Q: What does LDA give for (La, Al) co-substituted perovskite CaTiO3 (4 La on Ca sites and 4 Al on Ti sites per 8 formula units) (one SQS supercell, lattice and ions fully relaxed) (remark: not checked against measurements; the perovskite cell's tilts and polarity may come from its cation order)?
A: The ΔEf w.r.t. 0.5 CaTiO3 + 0.5 LaAlO3 (both perovskite) is 78.0 meV per formula unit.